Simulation summary

tetragonal HfCo<sub>2</sub>B<sub>2</sub> (#139); r²SCAN; unscreened plasma energy of free electrons: 5.87 eV; least unscreened plasma energy over polarisations: 4.80 eV; lowest plasmon: 20.27 eV; sunlight absorbed by an opaque piece: 40 %; daylight through a 10 nm film: 21 %; width of hyperbolic range: 0.00 eV
Zr2Ta3Si4 (P21/c); r²SCAN; unscreened plasma energy of free electrons: 3.32 eV; least unscreened plasma energy over polarisations: 3.08 eV; lowest plasmon: 19.50 eV; sunlight absorbed by an opaque piece: 44 %; daylight through a 10 nm film: 26 %; width of hyperbolic range: 0.00 eV
orthorhombic TiWB<sub>4</sub> (#71); r²SCAN; unscreened plasma energy of free electrons: 6.96 eV; least unscreened plasma energy over polarisations: 6.34 eV; plasmonic quality −ε1/ε2 at 633 nm: 0.72; sunlight absorbed by an opaque piece: 28 %; daylight through a 10 nm film: 23 %; width of hyperbolic range: 0.00 eV
tetragonal ScTiCu<sub>4</sub>Al<sub>2</sub> (#141); r²SCAN; unscreened plasma energy of free electrons: 4.21 eV; least unscreened plasma energy over polarisations: 4.08 eV; lowest plasmon: 14.94 eV; plasmonic quality −ε1/ε2 at 633 nm: 0.04; sunlight absorbed by an opaque piece: 48 %; daylight through a 10 nm film: 35 %
SmCoGa4 (Cmcm); r²SCAN; unscreened plasma energy of free electrons: 4.43 eV; least unscreened plasma energy over polarisations: 2.82 eV; lowest plasmon: 14.66 eV; sunlight absorbed by an opaque piece: 39 %; daylight through a 10 nm film: 17 %; width of hyperbolic range: 0.00 eV
monoclinic InGaBi (#11); r2SCAN+rVV10; unscreened plasma energy of free electrons: 7.35 eV; least unscreened plasma energy over polarisations: 6.71 eV; lowest plasmon: 12.70 eV; plasmonic quality −ε1/ε2 at 633 nm: 1.1; sunlight absorbed by an opaque piece: 17 %; daylight through a 10 nm film: 11 %
BaHfAu2Ga2 (P-6m2); r²SCAN; unscreened plasma energy of free electrons: 3.23 eV; least unscreened plasma energy over polarisations: 1.84 eV; lowest plasmon: 11.95 eV; sunlight absorbed by an opaque piece: 50 %; daylight through a 10 nm film: 29 %; width of hyperbolic range: 0.00 eV
tetragonal Ta<sub>4</sub>Nb<sub>3</sub>Rh (#123); r²SCAN; unscreened plasma energy of free electrons: 5.88 eV; least unscreened plasma energy over polarisations: 4.46 eV; lowest plasmon: 21.82 eV; plasmonic quality −ε1/ε2 at 633 nm: 0.58; sunlight absorbed by an opaque piece: 32 %; daylight through a 10 nm film: 24 %
orthorhombic Sr<sub>2</sub>InGe (#38); r²SCAN; unscreened plasma energy of free electrons: 2.21 eV; least unscreened plasma energy over polarisations: 0.80 eV; lowest plasmon: 11.12 eV; interband onset: 0.45 eV; sunlight absorbed by an opaque piece: 56 %; daylight through a 10 nm film: 29 %
B2Co2Dy (#139); r²SCAN; unscreened plasma energy of free electrons: 4.40 eV; least unscreened plasma energy over polarisations: 3.93 eV; lowest plasmon: 14.70 eV; sunlight absorbed by an opaque piece: 47 %; daylight through a 10 nm film: 30 %; width of hyperbolic range: 0.00 eV
tetragonal ZnGa<sub>3</sub>Al<sub>12</sub> (#123); r²SCAN; unscreened plasma energy of free electrons: 11.06 eV; least unscreened plasma energy over polarisations: 10.87 eV; lowest plasmon: 15.32 eV; plasmonic quality −ε1/ε2 at 633 nm: 1.8; sunlight absorbed by an opaque piece: 9 %; daylight through a 10 nm film: 7 %
tetragonal BaPdAl (#129); r2SCAN+rVV10; unscreened plasma energy of free electrons: 4.32 eV; least unscreened plasma energy over polarisations: 1.81 eV; lowest plasmon: 7.11 eV; plasmonic quality −ε1/ε2 at 633 nm: 0.75; sunlight absorbed by an opaque piece: 34 %; daylight through a 10 nm film: 38 %
Cu3AgAl2 (C2/c); r²SCAN; unscreened plasma energy of free electrons: 6.54 eV; least unscreened plasma energy over polarisations: 5.40 eV; lowest plasmon: 15.55 eV; plasmonic quality −ε1/ε2 at 633 nm: 0.48; sunlight absorbed by an opaque piece: 27 %; daylight through a 10 nm film: 23 %
rhombohedral Zr<sub>4</sub>IrCu<sub>3</sub> (#166); r²SCAN; unscreened plasma energy of free electrons: 3.32 eV; least unscreened plasma energy over polarisations: 3.08 eV; lowest plasmon: 13.90 eV; plasmonic quality −ε1/ε2 at 633 nm: 0.47; sunlight absorbed by an opaque piece: 40 %; daylight through a 10 nm film: 34 %
tetragonal La<sub>2</sub>Ir<sub>3</sub>CuSi<sub>4</sub> (#115); r²SCAN; unscreened plasma energy of free electrons: 3.99 eV; least unscreened plasma energy over polarisations: 2.07 eV; lowest plasmon: 16.09 eV; plasmonic quality −ε1/ε2 at 633 nm: 0.42; sunlight absorbed by an opaque piece: 40 %; daylight through a 10 nm film: 38 %
orthorhombic SrCu<sub>5</sub>Zn<sub>7</sub> (#44); r²SCAN; unscreened plasma energy of free electrons: 5.30 eV; least unscreened plasma energy over polarisations: 5.19 eV; lowest plasmon: 11.74 eV; plasmonic quality −ε1/ε2 at 633 nm: 1.3; sunlight absorbed by an opaque piece: 22 %; daylight through a 10 nm film: 29 %